First-principles data

Task: estimate the HSE06-D3(BJ)//r2SCAN+rVV10 with a ωB97M-V cluster correction result for the reaction Cl* + H* → HCl(g) (recombinative desorption) at an atom of a step's edge and a top atom bonded to it (C-Cl and Si-H) on stepped 4H-SiC(0001) surface with bilayer steps, H-terminated except at the reaction site (2.62 nm² simulation cell) (remark: r2SCAN+rVV10 missed its lab check on barriers; a higher saddle may lie on the way; a lower path may exist; other bonds change too; the saddle covers only part of the step; the surface rearranged as it relaxed).
Answer: overall barrier (largest rise from any state to a later one, desorption included) 4.13 eV

Task: estimate the ωB97M-V//r2SCAN+rVV10 result for the etch step (*O)3Si(OH) + H2O(g) + H2O(g) → (*O)2Si(OH)2 + *OH + H2O(g) (H2O breaking the Si-O back bond, with a second H2O as the proton's relay) on hydroxylated α-cristobalite SiO2(101) surface with a single-silanol density of 4.9 OH/nm² (in-plane supercell area: 1.63 nm2) (remark: r2SCAN+rVV10 missed its lab check on barriers; a better way to the gas may need less; a higher saddle may lie on the way).
Answer: overall barrier (largest rise from any state to a later one, desorption included) 1.79 eV

Task: estimate the RPBE on rescaled rev-vdW-DF2 geometries result for inward N diffusion at Ru(0001) (3 N adatoms per cell (5.2 per nm²), the least tightly bound one going from its lowest-energy absorbed state up to 2.15 Å deep to the lowest-energy one 2.15–4.3 Å deep, the rest staying on the surface) (remark: not checked against measurements).
Answer: overall barrier (without zero-point energy) 1.60 eV

Task: estimate the HSE06-D3(BJ)//r2SCAN+rVV10 result for the reaction N-H* + Mo(NtBu)2(NMe2)2 → N-Mo(NtBu)2(NMe2)* + HNMe2 (first ligand exchange) on β-Si3N4(0001) with 6.0 NH2 and 6.0 NH per nm² (1.50 nm² cell) (remark: r2SCAN+rVV10 missed its lab check on barriers; includes a rearrangement after desorption).
Answer: overall barrier (largest rise from any state to a later one, desorption included) 0.89 eV